{"compound": "Hf2KS4", "space_group": "Pmmn, no. 59", "method": "r2SCAN meta-GGA", "density [g/cm³]": 4.91, "energy above competing phases [meV/atom]": -26, "cohesive energy [eV/atom]": 5.46, "states at Fermi level [per eV per atom]": 0.32}
{"compound": "Al8O7Cl8", "space_group": "P21/m", "method": "r²SCAN+rVV10", "density [g/cm³]": 2.91, "energy above competing phases [meV/atom]": 46, "cohesive energy [eV/atom]": 5.15}
{"compound": "V4Sr7KO16TeBr", "space_group": "P1, no. 1", "method": "r2SCAN meta-GGA", "density [g/cm³]": 3.97, "energy above competing phases [meV/atom]": 66, "cohesive energy [eV/atom]": 5.62}
{"compound": "Mn3FeCo4", "space_group": "P4/mmm", "method": "r2SCAN meta-GGA", "density [g/cm³]": 8.25, "energy above competing phases [meV/atom]": 48, "cohesive energy [eV/atom]": 4.31, "states at Fermi level [per eV per atom]": 0.64}
{"compound": "Nb3Hg2TlO10", "space_group": "P3m1, no. 156", "method": "r2SCAN meta-GGA", "density [g/cm³]": 7.83, "cohesive energy [eV/atom]": 5.26}
{"compound": "ScInO3", "space_group": "R3c", "method": "r2SCAN meta-GGA", "density [g/cm³]": 5.64, "energy above competing phases [meV/atom]": 48, "cohesive energy [eV/atom]": 5.80}
{"compound": "Be2ZnSe3", "space_group": "Cc, no. 9", "method": "r2SCAN meta-GGA", "density [g/cm³]": 4.69, "energy above competing phases [meV/atom]": 14, "cohesive energy [eV/atom]": 3.67}
{"compound": "B4AsP3", "space_group": "Pmn21", "method": "r²SCAN+rVV10", "density [g/cm³]": 3.63, "energy above competing phases [meV/atom]": 20, "cohesive energy [eV/atom]": 5.24}